[HSE06 on r2SCAN geometries] InGaZnO4 with an amorphous structure, Zn atom (bonded to 4 O; 3.38 Å from the defect) at interstitial H (charge -1; as H on metal; nearest metals In at 1.9 Å, Zn at 2.1 Å, Ga at 2.1 Å, Zn at 2.3 Å and In at 3.1 Å) (remark: such values missed their lab check; a learned potential made the glass; usually not the lowest form at this charge): quadrupole coupling C_Q of ⁶⁷Zn = 14.0 MHz
[DFT (r2SCAN)] amorphous oxide with a metal composition of In:Ga:Zn = 1:3:6, Zn atom (bonded to 4 O; 3.31 Å from the defect) at an O vacancy holding two H (charge 0; as two H on metals; the missing O was bonded to 1 In, 1 Ga and 2 Zn; nearest metals Ga at 1.8 Å, Zn at 1.8 Å, Zn at 2.5 Å, In at 2.9 Å and Zn at 3.5 Å) (remark: such values missed their lab check; a learned potential made the glass; includes a lasting rearrangement of the glass): quadrupole coupling C_Q of ⁶⁷Zn = 18.3 MHz, field-gradient asymmetry η = 0.17
[DFT (r2SCAN)] indium zinc oxide (amorphous, 2 In per 1 Zn), Zn atom (neighbours O at 1.91, 1.96, 2.04 and 2.06 Å; nearest metal In at 3.02 Å; 2.45 Å from the defect) at interstitial H (charge +1; as a hydroxyl; nearest metals Zn at 2.4 Å, Zn at 2.5 Å, In at 2.6 Å, In at 2.7 Å and In at 2.9 Å) (remark: such values missed their lab check; a learned potential made the glass; the sign means little, as η is near 1): quadrupole coupling C_Q of ⁶⁷Zn = -16.2 MHz, field-gradient asymmetry η = 0.98
[HSE06 on r2SCAN geometries] amorphous In-Ga-Zn oxide (In:Ga:Zn = 4:2:3), Zn atom (bonded to 4 O at 1.87 to 2.05 Å), defect-free, quenched sample 2 (remark: such values missed their lab check; a learned potential made the glass): quadrupole coupling C_Q of ⁶⁷Zn = 22.2 MHz
[HSE06 on r2SCAN geometries] amorphous In-Zn oxide (In:Zn = 1:2), Zn atom (bonded to 4 O at 1.90 to 2.15 Å), defect-free, quenched sample 2 (remark: such values missed their lab check; a learned potential made the glass): quadrupole coupling C_Q of ⁶⁷Zn = 26.3 MHz
[LAK on r2SCAN geometries] amorphous oxide with a metal composition of In:Ga:Zn = 1:3:2, Zn atom (bonded to 5 O; to 4 O without the defect; 2.75 Å from the defect) at interstitial H (charge +1; as a hydroxyl; nearest metals Zn at 2.4 Å, Zn at 2.5 Å, In at 2.6 Å, Zn at 2.7 Å and Zn at 3.0 Å) (remark: such values missed their lab check; a learned potential made the glass): quadrupole coupling C_Q of ⁶⁷Zn = 30.4 MHz
[DFT (r2SCAN)] amorphous oxide with a metal composition of In:Ga:Zn = 2:1:1, Zn atom (bonded to 3 O; to 4 O without the defect; 2.80 Å from the defect) at interstitial H (charge -1; as a hydroxyl; nearest metals In at 2.5 Å, In at 2.7 Å, Zn at 2.8 Å, Zn at 2.8 Å and In at 2.9 Å) (remark: such values missed their lab check; a learned potential made the glass; the structure isn't a minimum in HSE06; metals trap two of the electrons, and in HSE06 such forms are almost never as stable as charge +1; includes a lasting rearrangement of the glass): quadrupole coupling C_Q of ⁶⁷Zn = 14.7 MHz, field-gradient asymmetry η = 0.38
[DFT (r2SCAN)] amorphous oxide with a metal composition of In:Ga:Zn = 5:1:3, Zn atom (bonded to 4 O; 3.73 Å from the defect) at interstitial H (charge -1; as H on metal; nearest metals In at 1.8 Å, In at 2.3 Å, In at 2.4 Å, Zn at 2.7 Å and In at 3.4 Å) (remark: such values missed their lab check; a learned potential made the glass; usually not the lowest form at this charge; includes a lasting rearrangement of the glass): quadrupole coupling C_Q of ⁶⁷Zn = 18.3 MHz, field-gradient asymmetry η = 0.09
[DFT (r2SCAN)] indium zinc oxide (amorphous, 1 In per 3 Zn), Zn atom (bonded to 4 O at 1.94 to 2.06 Å), quenched, defect-free, sample ID 2 (remark: such values missed their lab check; a learned potential made the glass): quadrupole coupling C_Q of ⁶⁷Zn = -17.0 MHz, field-gradient asymmetry η = 0.57
[LAK on r2SCAN geometries] amorphous oxide with a metal composition of In:Ga:Zn = 2:1:2, Zn atom (with a share of the trapped electrons; neighbours O at 1.94, 1.99 and 2.03 Å; nearest metal In at 2.56 Å; 1.8 Å from the defect) at an O vacancy (charge 0; the missing O was bonded to 2 In and 2 Zn; nearest metals Zn at 1.8 Å, In at 1.9 Å, Zn at 2.2 Å, In at 2.5 Å and In at 2.9 Å) (remark: such values missed their lab check; a learned potential made the glass; it may ionize in a larger cell; the sign means little, as η is near 1): quadrupole coupling C_Q of ⁶⁷Zn = 19.6 MHz, field-gradient asymmetry η = 0.92
[HSE06 on r2SCAN geometries] amorphous oxide with a metal composition of In:Ga:Zn = 1:1:2, Zn atom (bonded to 5 O; 3.86 Å from the defect) at an O vacancy holding one H (charge -1; as H on metal; the missing O was bonded to 1 In, 1 Ga and 2 Zn; nearest metals Zn at 2.0 Å, Ga at 2.0 Å, In at 2.1 Å, Zn at 2.3 Å and Zn at 3.4 Å) (remark: such values missed their lab check; a learned potential made the glass; it may ionize in a larger cell; metals trap two of the electrons, and in HSE06 such forms are almost never as stable as charge +1; the sign means little, as η is near 1): quadrupole coupling C_Q of ⁶⁷Zn = 22.6 MHz
[HSE06 on r2SCAN geometries] amorphous In-Ga-Zn oxide (In:Ga:Zn = 1:1:4), Zn atom (with a share of the trapped electrons; neighbours O at 1.91, 2.01 and 2.04 Å; nearest metal Ga at 2.50 Å; 3.28 Å from the defect) at interstitial H (charge -1; as a hydroxyl; nearest metals Zn at 2.5 Å, Zn at 2.5 Å, Zn at 2.5 Å, Zn at 2.6 Å and Zn at 3.1 Å) (remark: such values missed their lab check; a learned potential made the glass; metals trap two of the electrons, and in HSE06 such forms are almost never as stable as charge +1; the sign means little, as η is near 1): quadrupole coupling C_Q of ⁶⁷Zn = -12.3 MHz, field-gradient asymmetry η = 0.98